DFT results

compound  space group  system  functional  remark  electron affinity [eV]  experiment
rhombohedral ordered Ga₀.₅Al₁.₅O₃  No. 148  (112̄0) facet, film 4.9 angstroms in thickness  GGA-PBEsol  -  3.99  -
sodium hexafluoroarsenate  -  slab cut parallel to the (001) plane, roughly 8 angstroms thick, using the ordered phase's crystallographic axes, outermost fluorine atoms replaced by bromine  GGA-PBEsol  -  4.48  -
cubic thallium iodide  No. 225  (110) facet, film 7.6 angstroms in thickness  PBE0@PBE  -  2.80  TlI (Cmcm): electron affinity = 3 eV
Ta2O5  Cmmm  (010) surface, 6.5 Å film  GGA-PBE  -  3.54  Ta2O5 (phase not stated): electron affinity = 3.3 eV
trigonal Al₂NP  No. 156  (112̄0) facet, film 8.7 angstroms in thickness  revPBE  -  3.80  -
InAlSe2  -  sheet  GGA-PBEsol  doubtful  3.97  -
rhombohedral ordered Cd₀.₅Zn₀.₅O  No. 160  (112̄0) facet, film 5.0 angstroms in thickness  GGA-PBEsol  -  4.64  -
Sn2GeSeTe2  P3m1  (11-20) surface, 4.3 Å film  GGA-PBE  -  3.84  -
ordered GaSe₀.₅S₀.₅  -  freestanding sheet  GGA-PBEsol  -  3.84  -
monoclinic KYC₄  No. 12  (010) facet, film 9.7 angstroms in thickness  HSEsol  -  2.77  -
trigonal In₆P₃SbAs₂  No. 157  (101̄0) facet, film 12.8 angstroms in thickness  r²SCAN+rVV10  -  3.99  -
tetragonal strontium gallium tantalate  No. 87  (100) facet, film 8.3 angstroms in thickness  GGA-PBEsol  -  2.81  -